First-principles data

compound & space group & method & remark & mixing energy relative to CuTlSn2P4 and AgTlSn2P4 in the I-4 structure [meV/atom] \\
\hline
CuAgTl2Sn4P8 & C2 & LAK & doubtful: it includes the strain energy of another functional's geometry & 4.927 \\